Formula; Symmetry; Functional; net magnetization [μ_B/atom]
cubic Y2Bi2O7; Fd-3m; r2SCAN; 0.07
MnSeO4; Pnma; r2SCAN+U; 0.00
rhombohedral MnTa3Te8; R3m; r2SCAN+rVV10; 0.17
orthorhombic Ti5Co6Al; Immm; r2SCAN; 0.40
rhombohedral V3MoO6; R3; r2SCAN+U; 0.00
monoclinic NiMnO(BO3); Pc; r2SCAN+U; 0.00
monoclinic Na3CeV2Se6; C2/m; r2SCAN; 0.42
trigonal SrAlPuO6; P-31c; r2SCAN+U; 0.11
monoclinic BaCeAlS4; P21/m; r2SCAN+rVV10; 0.00
C9H13Cl2CoNS2; P-1; r2SCAN+rVV10; 0.00
tetragonal FeRu5Ga4; P4/mmm; r2SCAN; 0.00
rhombohedral La8CoIr3; R-3m; r2SCAN+rVV10; 0.11
tetragonal V2CrRu; P4/mmm; r2SCAN; 0.01
orthorhombic Eu3BeO5; Pnma; r2SCAN; 2.11
hexagonal Li2Co12P7; P-6; r2SCAN; 0.00
monoclinic Rb2CrPu3O12; C2/m; r2SCAN+U; 0.44
monoclinic Tl2RuF6; C2/m; r2SCAN; 0.00
rhombohedral TlPtF6; R-3; r2SCAN; 0.00
monoclinic Na3Zn2PtO6; C2/m; r2SCAN; 0.08
monoclinic Na2RaFeV2O8; C2/m; r2SCAN+U; 0.29
rhombohedral Na3Np3HfS8; R-3m; r2SCAN; 0.80
monoclinic Li2V6O13; C2/m; r2SCAN+U; 0.29
KGeF6; R-3m; r2SCAN; 0.12
tetragonal Ti3MoGa2; P4/mmm; r2SCAN; 0.00
monoclinic Na3Np2VSe6; C2/m; r2SCAN; 0.83
monoclinic ScW4O12; C2/m; r2SCAN+U; 0.00
triclinic MnPd3Au6; P-1; r2SCAN; 0.00
monoclinic Fe2Pt8Ag; C2/m; r2SCAN; 0.84
hexagonal BaSrMn2O6; P63/mmc; r2SCAN+U; 0.00
Fr2UI6; Fm-3m; r2SCAN+U; 0.00
tetragonal CrRu5Al4; P4/mmm; r2SCAN; 0.00
rhombohedral Zr3Fe7B2; R-3m; r2SCAN; 0.00